Task: estimate the TASK on r2SCAN geometries result for In2O3 (Ia-3) with Pb on 6.25% of the In sites (1.9×10²¹ cm⁻³) (periodic array of neutral dopants, site beside 6 O, at the undoped r2SCAN lattice, site symmetry 2, no spin-orbit coupling) (remark: not checked against measurements; another form is close in energy, and other methods may prefer it; its carriers are neither clearly free nor bound; the conduction band edge is ill-defined).
Answer: energy change from undoped to doped crystal for the lowest majority-spin sublevel of the conduction band minimum -0.864 eV, majority-spin spectral weight of the lowest CBM sublevel 67 %, energy shift upon doping of the second-lowest majority-spin level of the split conduction band minimum 1.130 eV and majority-spin spectral weight of the second-lowest level of the split bottom of the conduction band 32 %